First-principles data

Compound & Symmetry & Theory & Result \\
\hline
Cu$_3$Sr$_2$Si & Pmm2 & DFT-r2SCAN & formation energy -0.2 eV/atom \\
Pt$_3$CoFe$_2$ & Cmmm & DFT-r2SCAN & resistivity times mean free path along worst axis 12.2 ×10⁻¹⁶ Ω m²; spin polarisation of current 60 % \\
K$_2$GeAs$_2$ & Ibam & DFT-HSE06 & calculated band gap 1.6 eV \\
ZnCu$_6$Ge & P$\bar{6}$m2 & DFT-r2SCAN & shear modulus 47.7 GPa; Young's modulus 129 GPa; Poisson ratio 0.35; density 8.91 g/cm³; hydrostatic bulk modulus 148 GPa; universal anisotropy index 0.35 \\
ZrMg$_6$Y & P4/mmm & DFT-r2SCAN & electrons per atom (filled shells, Y 4d) 3.0; band centre from the Fermi level (filled shells, Y 4d) -1.11 eV; electrons per atom (filled shells, Zr 4d) 3.8; band centre from the Fermi level (filled shells, Zr 4d) -1.25 eV \\
Pt$_5$TaMg$_4$ & P4/mmm & DFT-r2SCAN & shear modulus 72.6 GPa; Young's modulus 188 GPa; Poisson ratio 0.29; density 13.3 g/cm³; hydrostatic bulk modulus 151 GPa; universal anisotropy index 0.72 \\
CrHfB$_2$ & Amm2 & DFT-r2SCAN & net magnetic moment 0.0 μB/atom \\
MgGa2S4 & I-4 & DFT-r2SCAN & mean Bader charge (Mg) 1.68 e; mean Bader charge (Ga) 1.32 e; mean Bader charge (S) -1.08 e \\